Computed values

Compound  Space group  Case  Functional  Remark  Result  expt.
Pb4S3Se  Pmmm  -  DFT-PBEsol  -  formation energy per atom -0.55 eV per atom  -
SnHf2S2Se4  P3m1  uniaxial [11-20] strain of -1%  rVV10  -  atomic volume 25.0 A^3/atom  -
CsGeSbI6  P312  1 GPa  LAK  -  atomic volume 46.3 A^3/atom  -
AgSbS  C2/m  3 GPa  HSEsol  -  atomic volume 21.6 A^3/atom  -
Zr3TaCN3  P4mm  -  DFT-PBEsol  -  elastic modulus C33 640.5 GPa; elastic modulus C44 131.5 GPa; Poisson's ratio from the Hill-averaged bulk and shear moduli 0.249; polycrystalline longitudinal sound velocity 7.443 km s⁻¹; isotropic aggregate VS 4.302 km s⁻¹; Debye temperature from elastic wave velocities 627.4 K  -
SnPtBaSi2  I4mm  -  DFT-PBEsol  -  atomic volume 21.6 A^3/atom  -
CdBeSe2  Cm  under biaxial strain of -1.5% in the (010) plane  PET-OMat-S (machine-learned potential)  -  atomic volume 22.4 A^3/atom  -
Al7P4As3  R3  -  DFT (r2SCAN)  -  electron effective mass m* 0.32 mₑ  -
ferroelectric lithium metaniobate  -  -  G0W0+BSE  -  binding energy of the first direct exciton 0.715 eV; excitation energy of the lowest-lying bright excitonic state 5.090 eV; refractive index at λ = 589 nm from the Bethe–Salpeter equation 2.292  refractive index = 2.286 (trigonal, at 633 nm)
Pb4CdSTe4  R3m  -  hybrid DFT (HSE06)  -  unit cell dimension a 4.469 angstrom; c-axis length 54.56 angstrom; density ρ 7.833 g/cm^3; ⟨dNN⟩ 3.117 angstrom; shortest center-to-vertex distance in the Pb coordination polyhedron 3.023 angstrom; longest Pb bond length in the first coordination shell 3.252 angstrom  -
Pb5Sn3  P-43m  -  hybrid DFT (HSE06)  -  atomic volume 39.2 A^3/atom  -
NiRhYB2C  I-4m2  -  LAK  -  formation energy per atom -0.61 eV per atom  -
IrTiGeSi  Cmmm  -  r²SCAN+SOC  -  average DOS within approximately ±0.2 eV of the Fermi level 0.656 states/eV per atom  -
trigonal barium silicide  -  applied [0001]–[1-100] shear of +5.4%  r²SCAN+SOC  -  average DOS within approximately ±0.2 eV of the Fermi level 0.285 states/eV per atom; average electron speed at the Fermi level 5.671 10⁵ m/s; strain-induced change in total energy 11.56 meV per atom; tangential stress 2.626 GPa  -
CaCo2Si2  I4/mmm  -  BEEF-vdW  -  atomic volume 15.1 A^3/atom  -
Al2AsSb  P-4m2  -  PET-OMAD-S (machine-learned potential)  -  elastic modulus C44 42.36 GPa; Poisson's ratio from the Hill-averaged bulk and shear moduli 0.263; HV (empirical estimate) 4.910 GPa; polycrystalline longitudinal sound velocity 5.014 km s⁻¹; isotropic aggregate VS 2.845 km s⁻¹; Debye temperature from elastic wave velocities 318.3 K  -
dilithium oxide  Fm-3m  under biaxial strain of +2.4% in the (110) plane  DFT-PBEsol  -  strain-induced change in total energy 5.276 meV per atom; half-trace of the in-plane stress tensor (compression negative) 4.212 GPa  -
Cd3Zn3SeTe5  P3m1  -  DFT (LDA)  doubtful: it includes the strain energy of another functional's geometry  formation energy per atom -0.35 eV per atom  -
GaB2NP2  P3m1  -  BLYP  -  formation energy per atom -0.39 eV per atom  -
HfNa2Rb2Te4  C222  using the Cs2Na2HfTe4 cell parameters  hybrid DFT (HSE06)  -  computed minimum vertical band gap 2.838 eV  -
In2SrP2  R-3m  -  DFT (r2SCAN)  -  hole effective mass mh* harmonically averaged over directions 0.143 mₑ  -
Ta5W3  Cmmm  -  WC  -  average DOS within approximately ±0.2 eV of the Fermi level 0.911 states/eV per atom  -
RbCdSbCl6  P312  -  r²SCAN+SOC  -  atomic volume 33.1 A^3/atom  -
Co2Pt2CuAl  P4mm  -  OFR2  -  atomic volume 12.7 A^3/atom  -
Ga3Co4Mn  R-3m  -  PBEsol+DMFT  -  largest long-lived d-shell local moment in the paramagnetic state 3.418 Bohr magnetons; largest unscreened (instantaneous) d-shell local moment 3.601 Bohr magnetons  -
Ca4PBiBrCl  P2/m  -  DFT (r2SCAN)  doubtful: the cell and its end members may not have kept one structure  enthalpy of mixing ΔH_mix from the P2/m end members Ca4PBiBr2 and Ca4PBiCl2 10.30 meV per atom  -
B5N3PAs  Imm2  6 GPa  DFT-PBEsol  doubtful: the gap is so narrow that the bands may be crossed or inverted  computed minimum vertical band gap 0.109 eV  -
AgNb8  I4/mmm  under biaxial strain of +0.5% in the (001) plane  DFT (r2SCAN)  -  lowest Γ-point phonon frequency excluding acoustic modes (imaginary reported as negative) 102.3 1/cm  -
AlGaNP  R3m  under biaxial strain of -0.5% in the (0001) plane  DFT (r2SCAN)  -  perpendicular strain ε⊥ along the (0001) normal 0.213 %  -
ScSbO4  Cmmm  -  WC  doubtful: it includes the strain energy of another functional's geometry  formation energy per atom -2.30 eV per atom  -
ZnPtZr  P-62m  using the ZrPtAl cell parameters  DFT-PBEsol  -  lowest Γ-point phonon frequency excluding acoustic modes (imaginary reported as negative) 85.05 1/cm  -
Ag3Pd5  Cmmm  uniaxial [010] strain of -0.8%  PET-OMAD-S (machine-learned potential)  -  atomic volume 15.2 A^3/atom  -